With r2SCAN+rVV10 with HSE06 band edges, we obtain for the point defect V(S) in hexagonal Ga4Se3S (P6_3mc) a no-phonon line energy for hole trapping by the defect in charge state -1 of 1.14 eV, a Franck–Condon relaxation energy on hole trapping by the -1 charge state of 0.45 eV, a mean phonon energy ħω for hole capture at q = -1 of 19 meV, a HR factor S, lower limit (h⁺ capture, charge state -1) of 24.1, a ΔE_b (classical, nonradiative hole capture, q = -1) of 0.27 eV and an E_em (radiative h⁺ capture, initial charge -1) of 0.69 eV.
With PBE0, we obtain for Zn on Ga's site next to a vacancy of Ga in InGaZnO4 (P2/m) (an ordered alloy) (remark: the host may rearrange around Zn_Ga–v_Ga(-1)) a charge-state transition level (-1/-3) referenced to the VBM of 2.37 eV.